Simulation summary

calcium aluminum germanide Ca3Al2Ge3 in Pnma by DFT-r2SCAN → ⟨V_Bader⟩(Ca) 14.6 Å³, ⟨V_Bader⟩(Al) 11.9 Å³, ⟨V_Bader⟩(Ge) 38.2 Å³
intermetallic La2Ni2Pt5In in P4/mbm by DFT-r2SCAN → ⟨V_Bader⟩(La) 18.4 Å³, ⟨V_Bader⟩(Ni) 11.3 Å³, ⟨V_Bader⟩(Pt) 20.4 Å³, ⟨V_Bader⟩(In) 17.0 Å³
intermetallic Ca5Cu2Ga in I4/mcm by DFT-r2SCAN → ⟨V_Bader⟩(Ca) 17.5 Å³, ⟨V_Bader⟩(Cu) 36.1 Å³, ⟨V_Bader⟩(Ga) 59.9 Å³
BaPdIn6 in P4/mmm by DFT-r2SCAN → ⟨V_Bader⟩(Ba) 29.2 Å³, ⟨V_Bader⟩(Pd) 22.9 Å³, ⟨V_Bader⟩(In) 26.8 Å³